We ran r2SCAN+rVV10 on the reaction MoO2Br2 → MoO2Br2* (in which the surface's Si-N bond parts) at a full inhibitor layer of acetic acid (bound by AcOH + NH2* → C2H3O2* + NH3; 4.3 per nm²) on a-Si$_{3}$N$_{4}$ with an areal density of 4.3 per nm² for NH$_{2}$ and 4.3 per nm² for NH (cell footprint 1.16 nm²) (remark: one patch of a glass that a learned potential made; the slab has a lower form) and found that its reacting O-Si distance at the transition state is 1.83 Å, its reacting Si-N distance at the transition state is 2.10 Å and its reacting Mo-N distance at the transition state is 2.10 Å.